Computed values

beta-Ga₂O₃ [C2/m, No. 12], Ni_{Ga} center, 6-coordinate Ga site, mean Ga–O bond length 2.00 Å, spin-only moments 0 μB (charge +1) and 1 μB (charge 0) | HISS (remark: such values missed their lab check) | free-to-bound emission linewidth at 0 K (electron capture in charge state +1) 0.56 eV
gas-phase reaction Al(C₂H₅)₃ + N₂H₄ → Al(NH₂NH)(C₂H₅)₂ + C₂H₆ | ωB97M-V//ωB97X-D3(BJ) (remark: this method missed its lab check on activation energies) | singlet TS enthalpy relative to isolated reactants (T = 298 K) 11.0 kJ/mol
the reaction Al(CH3CH(CH2)CH3)Cl* → AlCl* + CH3CH(CH2)CH3* on Al/Co-terminated CoAl(110) | RPBE//rev-vdW-DF2 (remark: this method puts whole depositions too far uphill) | energy change of the surface reaction, each species adsorbed on its own -0.06 eV
amorphous InGaZnO4 (cooled at 270 K/ps), O atom (neighbours Ga at 1.87 Å (which has 4 O), Ga at 1.88 Å (4 O), In at 2.13 Å (4 O)), defect-free, quenched sample 1 | LAK ΔSCF on r²SCAN geometries (remark: not checked against measurements; a learned potential made the glass) | O 1s core-level shift (CLS) from the mean O binding energy in the pristine film 0.81 eV
amorphous In-Zn oxide (In:Zn = 5:1), Zn atom (neighbours O at 1.84, 1.88 and 1.97 Å; nearest metal In at 3.20 Å; 3.71 Å from the defect) at interstitial H (charge +1; as a hydroxyl; nearest metals In at 2.4 Å, In at 2.5 Å, In at 2.6 Å, In at 2.8 Å and In at 3.3 Å) | r²SCAN ΔSCF (remark: not checked against measurements; a learned potential made the glass; without the cell's charged background, about 0.2 eV higher per unit of positive charge) | Zn 2p core-level shift (CLS) from the mean Zn binding energy in the pristine film 0.33 eV
CsCl-type NiAl Σ3 (112)[11̄0] symmetric tilt boundary with Mg replacing Ni, boundary loaded with 4.98 solute atoms per nm² | PBEsol + Landauer transport (remark: the same calculation in r2SCAN missed its lab check on pure metals' clean boundaries; the solute changed the boundary's structure; may not be converged) | solute-induced increase in specific grain boundary resistance 0.114 fΩ m² | area-specific resistance 0.394 fΩ m² | average electron reflection coefficient 29.3 % | Landauer conductance per unit area 0.7431 ×10¹⁵ S/m²
the aqueous cleavage of the Ga-P bond of Ga(OH)2(H2O)-PH2 (a cluster model of GaP) by acid hydrolysis with H3O⁺, 3 further explicit waters, etchant at 1 mol/L, hydrolysis | LC-ωPBE-D3(BJ)/SMD//B3LYP-D4 (remark: this method missed its lab check; in ωB97M-V/SMD it lies below a neighboring minimum, so is no barrier from that side; includes the metal's uptake of water; the metal may hold too few waters) | Gibbs energy at 25 °C of the second transition state, where the gallium–phosphorus bond breaks, referenced to infinitely separated reactants -2.3 kJ/mol
α-cristobalite SiO2(101) with 4.9 single silanols per nm², band of the O-H stretch of OH bonded to Hf (the 2nd highest in wavenumber of 3 such; one mode per cell) at the reacting site before the step Hf-O-H* + ZrCl4 → Hf-O-ZrCl3* + HCl (earlier: HfCl4 binds at O-H and loses Cl as HCl, then H2O replaces the grafted group's Cl with OH, releasing HCl (three times)), 1.6 nm² cell | rev-vdW-DF2 (remark: such values missed their lab check in r2SCAN+rVV10) | ω_harm 3728 cm-1
pristine Mo(110), reaction MoOF4 → MoOF3* + F* at a full inhibitor layer of aniline (bound by aniline → C6H6N* + ½ H2; 2.6 per nm²), less one molecule per cell,, 1.54 nm² periodic slab, gas held at 10 Pa | transition-state theory on rev-vdW-DF2//r²SCAN+rVV10 (remark: not checked against measurements; from a constrained structure, not a true saddle; its electronic state is in doubt; the product can fall back, so it assumes a further step that takes 1 s; with estimated vibrations) | log10(r_net / s⁻¹) per site at 250 °C, competing reactions neglected 1.3 | log10(r_net / s⁻¹) per site at 400 °C, competing reactions neglected 1.0 | log10(r_net / s⁻¹) per site at 550 °C, competing reactions neglected 0.8
(100)-oriented HfF₄ surface, reaction Hf(C2H5)3* + F* + C2H6(g) → Hf(C2H5)4* + HF(g) at a top Hf atom (originally bonded to 6 F), in-plane supercell area: 1.52 nm2 | ωB97M-V//r²SCAN+rVV10 (remark: not checked against measurements) | ligand uptake energy (negative = exothermic) 4.47 eV
aqueous equilibrium [MoOF5]⁻ + HF ⇌ [MoF6(OH)]⁻ | ωB97M-V/SMD//B3LYP-D4 with no outer waters (remark: not checked against measurements, and ωB97M-V/SMD's mean absolute error on binding constants is 8.1 log units) | base-10 logarithm of the equilibrium constant at 25 °C -19.7 | standard reaction Gibbs energy at 25 °C 112.2 kJ/mol
C6* (chain) → 2 CCC* on Si-terminated NiSi₂(111), chain-C6: a chain of bare carbon atoms | RPBE//rev-vdW-DF2 (remark: the surface itself rearranges; a much lower path may exist) | activation barrier relative to the adsorbed reactant 2.14 eV
AlH(CH₃)Cl* → Al(CH₃)Cl* + H* on the Al-terminated θ-CuAl₂(001) surface | r²SCAN+rVV10//rev-vdW-DF2 (remark: this method puts whole depositions too far uphill) | energy change of the surface reaction, each species adsorbed on its own 0.39 eV
*CH₃CHC → *CH₂CHC + *H on the Ni/Si-terminated NiSi(111) facet | r²SCAN+rVV10//rev-vdW-DF2 (remark: not checked against measurements) | energy change of the surface reaction, each species adsorbed on its own -0.16 eV
gaseous FNO, name: nitrosyl fluoride | ωB97M-V//ωB97X-D3(BJ) | E_cation(relaxed, weakly bound fragments) − E_cation(neutral geometry) -1.13 eV | change in the anion's energy on relaxing from the neutral's geometry (the anion is much stretched) -0.86 eV
amorphous indium gallium zinc oxide with an atomic ratio of In:Ga:Zn = 4:1:1, O atom (neighbours Ga at 1.88 Å (which has 5 O), In at 2.09 Å (4 O), In at 2.11 Å (6 O); 3.06 Å from the defect) at an O vacancy (charge +1; the missing O was bonded to 3 In and 1 Zn; nearest metals In at 2.2 Å, In at 2.3 Å, Zn at 2.6 Å, In at 2.6 Å and Ga at 3.3 Å) | r²SCAN (remark: not checked against measurements; a learned potential made the glass; it may ionize in a larger cell; this form is never the stable one in HSE06) | isotropic hyperfine interaction constant of the ¹⁷O nucleus -49.5 MHz | principal ¹⁷O HFCC (smallest in magnitude) -42.7 MHz | ¹⁷O HFC tensor principal value of intermediate magnitude -43.2 MHz | ¹⁷O hyperfine tensor eigenvalue of greatest magnitude -62.7 MHz
the gas-phase insertion MoF5 + SiH2 → Mo(SiH2F)F4 | ωB97X-D3(BJ) | ΔS of reaction at 1 bar and 298 K -147.7 J/(mol K) | zero-point energy correction to the reaction enthalpy 16.7 kJ/mol
pair of neutral B and Cr atoms in vacuum, zero of energy at infinitely separated atoms, lowest electronic state obtained | scalar-relativistic CCSD(T) (remark: not checked against measurements) | pair potential V(r) at r = 0.1 Å 8768.3 eV | pair potential V(r) at r = 0.125 Å 6150.1 eV | pair potential V(r) at r = 0.15 Å 4526.5 eV | pair potential V(r) at r = 0.2 Å 2650.9 eV | pair potential V(r) at r = 0.25 Å 1651.4 eV | pair potential V(r) at r = 0.3 Å 1082.0 eV
homonuclear pair of neutral chromium atoms in isolation, lowest state found, head-on (180° c.m. scattering), c.m. energies | scalar-relativistic CCSD(T) (remark: not checked against measurements; less sure, as one determinant describes the pair poorly) | closest-approach distance at 1 eV 1.454 Å | closest-approach distance at 3 eV 1.359 Å | closest-approach distance at 10 eV 1.223 Å
tetragonal (P42/nmc) ZrO₂ co-doped with Al on 12.5% and Si on 6.25% of the cation sites, with compensating vacancies on 3.12% of the O sites, fully relaxed, single Zr₂₆Al₄Si₂O₆₂ SQS | r²SCAN+rVV10 (remark: this method missed its lab check) | orientationally averaged static dielectric constant, clamped cell 31.2 | lowest principal static κ at fixed strain 20.0 | median principal value of the static relative permittivity tensor, constant strain 34.5 | largest principal low-frequency dielectric constant, clamped (fixed strain) 39.1
AlFI₂_ad → AlI₂_ad + F_ad on Al-terminated γ-TiAl (110) | optB88-vdW//rev-vdW-DF2 (remark: the same calculation in rev-vdW-DF2 missed its lab check) | activation barrier relative to the adsorbed reactant 0.52 eV | TS energy vs. gas-phase reactant -1.83 eV
β-Si3N4(0001) with 6.0 NH2 and 6.0 NH per nm², reaction N-H* + RuCp2 → N-Ru(C5H5)* + CpH (first ligand exchange), 1.50 nm² cell | r²SCAN+rVV10 | r(Ru-N), bond formed, in the product geometry 1.90 Å
amorphous indium gallium zinc oxide with an atomic ratio of In:Ga:Zn = 4:2:3, O atom (bonded to 2 In and 1 Ga at 1.83 to 2.18 Å), non-defective cell, melt-quench realization 5 | r²SCAN with semicore states (remark: such values missed their lab check; a learned potential made the glass) | ¹⁷O quadrupolar coupling constant C_Q 4.33 MHz
O impurity at an interstitial site in the Σ75 asymmetric GB of fcc Cu, θ = 52.2°, (3 4̄ 0)/(2 1̄1 10), number 87 of 96 candidate sites, most stable first, ranked by a machine-learned force field, solute areal density 1.04 nm⁻² | PBEsol + Landauer transport (remark: the same calculation in r2SCAN missed its lab check on pure metals' clean boundaries) | solute-induced increase in specific grain boundary resistance 0.111 fΩ m² | area-specific resistance 0.306 fΩ m² | average electron reflection coefficient 26.4 % | Landauer conductance per unit area 0.8606 ×10¹⁵ S/m²